Calculated properties

At the HSE level, BaSe₃Si in C2/m shows a lattice constant a of 11.52 Å, a lattice constant b of 9.406 Å, a lattice constant c of 5.431 Å, a density of 4.553 g/cm³, a mean distance to the nearest neighbour of 2.463 Å and a β of the conventional cell of 94.30 °.
According to revTPSS, potassium lanthanum sulfide in R-3m (+3% [1-100] uniaxial strain) has an energy relative to the unstrained cell of 5.363 meV/atom and a uniaxial stress, positive in tension of 2.010 GPa.
At the GGA-PBEsol level, AlCdLuSe₃Te in P1 shows a hole mass (harmonic mean over directions) of 1.342 m_e.
According to GGA-PBEsol, In₂Mg₂O₅ in R3m has a calculated smallest direct gap of 1.644 eV.